First-principles data

Crystal & Symmetry & Case & Method & Remark & Electronic density of states near the Fermi level (within about 0.2 eV) [states/eV per atom] \\
\hline
V₃B₄ (0 1 0) & Immm, no. 71 & 4.5 Å film & r2SCAN & - & 0.745 \\
LaScPd2Ga2 & P-3m1 & (10-10) surface, 3.8 Å film & PBEsol & doubtful & 1.212 \\
CaNi₂In₂ & C2/m, no. 12 & - & r²SCAN+rVV10 & - & 0.602 \\
TaRh₃ (0001) & P6₃/mmc, no. 194 & 6.6 Å film & HSE06 & - & 0.623 \\